Calculated properties

| compound | space group | functional | electronic DOS in a window of about ±0.2 eV centered on the Fermi energy [states/eV per atom] |
|---|---|---|---|
| Cd4 Hg1 Rh2 Si1 | R3m | DFT-PBEsol | 0.377 |